Calculated properties

Within LDA, Ge<sub>2</sub>Si<sub>7</sub>C (space group Imm2) (remark: doubtful: the gap is so narrow that the bands may be crossed or inverted) is found to have a theoretical lowest direct band-gap energy E<sub>dir</sub> of 0.025 eV.
Within rev-vdW-DF2, Mo3ReS6Te2 (space group Imm2) (-0.75% (010) biaxial strain) is found to have a volume of 19.3 Å^3/atom.
Within AM05+SOC, CuAl2-type FeGe<sub>2</sub> is found to have a net magnetic moment μ of 0.36 Bohr magnetons per atom.
Within PBEsol, Ta<sub>2</sub>MnPd<sub>9</sub> (space group P4/mmm) is found to have a volume of 14.8 Å^3/atom.